DFT results

Task: estimate the r²SCAN result for Li4AgAl (Immm).
Answer: average Bader volume of Li 3.9 Å^3, average Bader volume of Ag 41.5 Å^3 and average Bader volume of Al 38.8 Å^3